Calculations on Mn on Si's site in 3C-SiC in F-43m (3C polytype, charge -2, spin 5/2, about Td symmetry, nucleus: C with 4 Si at 1.87 to 1.90 Å, 4.78 Å from the atom with the most spin, mean of 12 alike) with HSE yield a smallest-magnitude principal value of the ¹³C hyperfine tensor of 2.19 MHz, an A(¹³C) principal value (second largest in magnitude) of 2.23 MHz, a ¹³C hyperfine principal value Azz (largest in magnitude) of 3.05 MHz and a part of the ¹³C hyperfine constant a_iso due to core-electron spin polarization of -0.09 MHz.

Calculations on the B_C–S_C pair in C in Fd-3m (charge 0, spin 1/2, about Cs symmetry, nucleus: C with 4 C at 1.53 to 1.56 Å, 2.98 Å from the atom with the most spin, mean of 2 alike) with HSE yield a smallest-magnitude principal value of the ¹³C hyperfine tensor of 26.9 MHz, an A(¹³C) principal value (second largest in magnitude) of 26.9 MHz, a ¹³C hyperfine principal value Azz (largest in magnitude) of 29.3 MHz and a part of the ¹³C hyperfine constant a_iso due to core-electron spin polarization of 0.33 MHz.